DFT results

[HSE06 on r2SCAN geometries] non-crystalline In–Ga–Zn oxide with [In]:[Ga]:[Zn] = 3:1:1, In atom (with a share of the trapped electrons; neighbours O at 2.13, 2.13 and 2.18 Å; nearest metal Ga at 2.60 Å; 2.73 Å from the defect) at interstitial H (charge -1; as a hydroxyl; nearest metals In at 2.7 Å, In at 2.7 Å, In at 2.7 Å, In at 2.8 Å and Ga at 3.1 Å) (remark: such values missed their lab check, which had only other elements; a learned potential made the glass; metals trap two of the electrons, and in HSE06 such forms are almost never as stable as charge +1; includes a lasting rearrangement of the glass): ¹¹⁵In nuclear quadrupole coupling constant (C_Q) = -440 MHz, asymmetry parameter of the nuclear quadrupole interaction = 0.25
[transition-state theory on PBEsol] isolated Ni(ads) at step B (triangular microfacet) of Pt(111) (remark: the same calculation in r2SCAN+rVV10 missed its lab check on barriers): hop frequency per pathway for crossing the descending step at 25 °C = 100 s⁻¹, hop frequency per pathway for crossing the descending step at 100 °C = 13000 s⁻¹, hop frequency per pathway for crossing the descending step at 250 °C = 3.2e+06 s⁻¹, hop frequency per pathway for crossing the descending step at 400 °C = 7e+07 s⁻¹
[rev-vdW-DF2//r2SCAN+rVV10] reconstructed clean β-Ga₂O₃(010) surface after adsorption of 7.3 HBr molecules per nm², removal of one surface atom as GaBr3(g), surface unit cell of 1.37 nm² (remark: not checked against measurements; a rebuilt layer, which a real surface needn't reach; an upper bound): removal energy of the most easily removed site found, with surface species providing any ligands = 1.26 eV
[r2SCAN+rVV10] AlF₃ (amorphous), reaction Al(py)* + 3 F* → Al vacancy + AlF3(py)(g) (py = pyridine) at a top Al atom (originally bonded to 5 F), surface unit cell of 1.39 nm² (remark: not checked against measurements; one site of one small amorphous model): desorption energy of the volatile etch product = 3.70 eV
[LAK on r2SCAN geometries] amorphous Ga-Zn oxide (Ga:Zn = 5:1), Ga atom (bonded to 4 O; 2.97 Å from the defect) at an O vacancy with one H 4.0 Å away (charge +1; as H on metal; the missing O was bonded to 3 Ga; the metals nearest to the vacant site are Ga at 1.7 Å, Ga at 2.1 Å, Ga at 2.4 Å, Ga at 3.0 Å and Ga at 3.4 Å) (remark: such values missed their lab check; a learned potential made the glass; includes a lasting rearrangement of the glass): quadrupole interaction constant C_Q of the ⁷¹Ga nucleus = 40.8 MHz
[transition-state theory on r2SCAN+rVV10] α-cristobalite SiO2(101) with 4.9 single silanols per nm², reaction Ta-O-H* + TiCl4 → Ta-O-TiCl3* + HCl (next cycle's ligand exchange; following O-H* + TaCl5 → O-TaCl4* + HCl and then O-TaCl4* + H2O → O-TaCl3(OH)* + HCl and then O-TaCl3(OH)* + H2O → O-TaCl2(OH)2* + HCl and then O-TaCl2(OH)2* + H2O → O-TaCl(OH)3* + HCl and then O-TaCl(OH)3* + H2O → O-Ta(OH)4* + HCl; the grafted Ta is bonded to one O and one OH of the surface), 1.63 nm² cell (remark: this method missed its lab check on barriers): common logarithm of the rate coefficient in s⁻¹ for reaction from the adsorbed state at T = 100 °C = 2.6, common logarithm of the rate coefficient in s⁻¹ for reaction from the adsorbed state at T = 200 °C = 4.8, common logarithm of the rate coefficient in s⁻¹ for reaction from the adsorbed state at T = 300 °C = 6.3, common logarithm of the rate coefficient in s⁻¹ for reaction from the adsorbed state at T = 400 °C = 7.3
[harmonic transition-state theory on rev-vdW-DF2] the reaction CHOH* → COH* + H* on Al/Ru-terminated RuAl(110) (remark: this method missed its lab check on barriers; the saddle is mainly another motion than the bond's breaking): log10 of the forward rate coefficient in s⁻¹ at 200 °C = 10.1, log10 of the forward rate coefficient in s⁻¹ at 300 °C = 10.7, log10 of the forward rate coefficient in s⁻¹ at 400 °C = 11.1, common logarithm of the rate constant of the back reaction in s⁻¹ per site, at 300 °C and unit coverages = 3.3
[PBEsol ΔSCF on r2SCAN+rVV10 geometries] uncovered (0001) face of cobalt, F atom (bonded to W, and to Co of the surface; F-W 1.99 Å, F-surface Co 2.09 Å; one of 2 alike) of intact adsorbed WF6, coverage = 1.19/nm2 (remark: not checked against measurements; partly dissociated, with a bond stretched by over 18%): F 1s BE shift (after adding the work function of the surface without adsorbates, reference: F attached to W in WF₆ vapor) = -4.13 eV
[HSE06 on r2SCAN geometries] GaAlAs₂ (space group P-4m2) with 12.5% of the Al atoms replaced by Cd (1.4×10²¹ cm⁻³), periodically doped ordered alloy, neutral impurities, r2SCAN cell parameters from before doping, excluding SOC (remark: this method missed its lab check): calculated carrier-induced bandgap shift at matched hole density (undoped host, uniform neutralising background) = -0.009 eV, blue shift of the absorption edge of the undoped host at the same hole concentration in jellium = 0.376 eV, optical effective mass for the same hole doping modelled by a uniform neutralising background instead of dopants = 0.494 m_e, unscreened plasma energy of the undoped host at the same hole concentration with a jellium background = 1.95 eV
[r2SCAN+rVV10] amorphous InGaZnO₄ surface carrying 6.9 × 10¹⁴ OH/cm², band of the O-H stretch of OH bonded to Ga and In (one mode per cell) at the reacting site before the step O-H* + MoO2Cl2 → O-MoO2Cl* + HCl, 1.2 nm² supercell (remark: one small patch, and a learned potential made the glass): mean length of the bonds involved in the stretch = 0.965 Å, k∥ (Cartesian, interatomic, along the bond) = 48.9 eV/Å²
[r2SCAN+rVV10 on r2SCAN geometries] bare Si(100), with buckled dimers (p(2×2)), one impact of a neutral 50 eV Ne atom, incident along the normal, aimed at a point 0.1 Å from the highest Si atom, on a line that passes 0.10 Å from Si at the top and 1.82 Å from Si 1.4 Å below the top, slab at 0 K, at the moment of the greatest force on the projectile (remark: not checked against measurements; the pseudopotentials make the closest collision's repulsion too low; one trajectory, not a mean): potential energy relative to the slab at rest and the projectile at infinity = 27.67 eV
[PBE0-D4//rev-vdW-DF2] solid Ga(hfac)(Me)2, hypothetical I41/a molecular crystal with the packing of its In counterpart, primitive cell with Z = 8, disorder represented by an ordered model (remark: the same calculation in rev-vdW-DF2 missed its lab check on differences between like compounds; melting and decomposition are ignored; this method overstates metal-organics' vapor pressures, on average over tenfold): log10 vapour pressure (Pa) at -75 °C = 0.5, log10 vapour pressure (Pa) at -25 °C = 3.8, log10 vapour pressure (Pa) at 25 °C = 5.9, solid–vapour equilibrium temperature at 1 Torr = 220 K
[DFT (r2SCAN)] non-crystalline In–Ga–Zn oxide with [In]:[Ga]:[Zn] = 2:1:1, O atom (neighbours Ga at 1.84 Å (which has 4 O), Ga at 1.90 Å (4 O), In at 2.14 Å (5 O); 2.1 Å from the defect) at an O vacancy (charge +2; the missing O was bonded to 1 In, 2 Ga and 1 Zn; nearest metals In at 1.9 Å, Ga at 2.2 Å, Zn at 2.2 Å, Ga at 2.3 Å and Zn at 2.9 Å) (remark: such values missed their lab check; a learned potential made the glass): NQCC C_Q for ¹⁷O = 3.78 MHz, asymmetry parameter of the nuclear quadrupole interaction = 0.49
[r2SCAN+rVV10] diamond(100)-(2×1), with one H on each dimer atom, after replacing 4.0 H per nm² by Cl, surface unit cell of 1.01 nm²: mean Bader charge per added chlorine atom bonded to 1 C = -0.31 e, mean Cl-C bond length for added Cl bonded to 1 C = 1.812 Å
[DFT (r2SCAN)] amorphous ternary oxide containing indium and zinc in a mole ratio of 1 to 3, Zn atom (bonded to 4 O; to 5 O without the defect; 2.65 Å from the defect) at interstitial H (charge -1; as a hydroxyl; nearest metals Zn at 2.5 Å, Zn at 2.6 Å, Zn at 2.7 Å, Zn at 2.7 Å and Zn at 2.8 Å) (remark: such values missed their lab check; a learned potential made the glass; it may ionize in a larger cell; metals trap two of the electrons, and in HSE06 such forms are almost never as stable as charge +1; includes a lasting rearrangement of the glass): ⁶⁷Zn quadrupole coupling C_Q (eQV_zz/h) = 19.3 MHz, asymmetry parameter of the nuclear quadrupole interaction = 0.89
[ωB97X-D3(BJ)] gas-phase reaction Ga(C₂H₅)I₂ + HI → GaI₃ + C₂H₆: new Ga–I bond length in the first product = 2.44 Å, first-product Mayer bond order for the newly created Ga–I bond = 1.18, Hirshfeld stockholder charge on the first product's gallium atom = 0.32 e, r(H–C) for the bond formed in the second product = 1.10 Å, MBO of the newly formed H–C bond in product 2 = 0.98
[DFT (PBEsol)] H-passivated Ge(110) surface with one H bonded to each top-layer Ge, band of the bend of GeH bonded to three Ge (24 modes per cell), 1.4 nm² supercell (remark: not checked against measurements): integrated IR absorption intensity per cell, polarised along the surface normal = 10 km/mol
[RPBE ΔSCF on r2SCAN+rVV10 geometries] W(110)-(2×1) with 0.5 ML of O in threefold hollow sites, surface W atom (bonded to 2 O and 10 W, and to N of the adsorbate; 1.0 Å below the adsorbate-free surface's top heavy atom) beside the adsorbed product of the step Ti(NMe2)4 → Ti(NMe2)3* + NMe2*, coverage = 0.88/nm2 (remark: its lab check passed, but had no case like this; the product may have lower forms): binding energy of the W 4f7/2 photoemission line (zero at the Fermi level, calibrated using one measured line) = 31.88 eV, W 4f7/2 core-level shift with respect to the substrate line = 0.49 eV
[RPBE//rev-vdW-DF2] reaction Ir(Me-amd)(CO)2* → Ir(CO)2* + Me-amd* on Ir(111) precovered with 23.0 B per nm², 1.61 nm² cell, Me-amd: N,N'-dimethylacetamidinate (remark: the layer has a lower arrangement that the search missed; the barrier may be far too high, as the path may not begin at the reactant's lowest pose; the search may have missed a lower arrangement of the layer; DFT didn't follow the whole path): activation barrier relative to the adsorbed reactant = 1.27 eV, energy of the activated complex relative to the reactant in the gas phase = -0.05 eV
[r2SCAN on PBEsol geometries] cubic Al in Fm3̄m, randomly distributed substitutional Ar on Al sites, N_defects/N_sites = 2.9/100 (remark: many defects may have changed form on relaxing): approximate relative contribution of aluminum to the PDOS at EF = 97 %, approximate relative contribution of argon to the PDOS at EF = 3 %
[ωB97X-D3(BJ)] the gas-phase oxidative addition Ru(dmbd)(CO)2 + HBr → RuH(dmbd)Br(CO)2, dmbd: 2,3-dimethylbutadiene (remark: the path may end in a higher isomer of the product): net atomic charge of Ru in the product from Hirshfeld population analysis = 0.27 e
[r2SCAN on r2SCAN+rVV10 geometries] (0001)-oriented α-Al₂O₃ with its surface hydroxylated to 15.3 bridging OH per nm², C atom (in a molecule with no bond to the surface; bonded to O and Co; one of 6 alike) of intact adsorbed dicobalt hexacarbonyl tert-butylacetylene, coverage = 0.73/nm2 (remark: less sure, as electrons probably drifted into a level that the hole pulls down): net Bader charge of the core-ionized carbon atom, core-hole charge included = 0.44 e, adsorbate's uptake of Bader electrons in response to core ionisation (overstates the charge transfer) = 0.08
[r2SCAN+rVV10] P-3m1 hexagonal La₂O₃ (0001) film, free-standing, 6 cation layers, Miller indices w.r.t. a = 3.9, b = 3.9, c = 6.1 Å, 2 by 2 supercell, clean, 1 Sc_La per 53 Å², dopants in the middle of the film (remark: not checked against measurements): ECN_av(Sc) = 4.0, mean scandium bond length ⟨d⟩ = 2.042 Å, average Bader effective charge of Sc = 2.03 e, mean Δ(bond vector) far from dopants = 0.04 Å
[DFT (r2SCAN)] GaSb in F-43m, in compression along [100], other stresses relaxed: [010] lateral strain at a longitudinal compressive strain of 0.8% = 0.2 %, [010] lateral strain at a longitudinal compressive strain of 2% = 0.6 %, [010] lateral strain at a longitudinal compressive strain of 4% = 1.3 %, [010] lateral strain at a longitudinal compressive strain of 6% = 2.0 %, [010] lateral strain at a longitudinal compressive strain of 8% = 2.8 %, [010] lateral strain at a longitudinal compressive strain of 10% = 3.6 %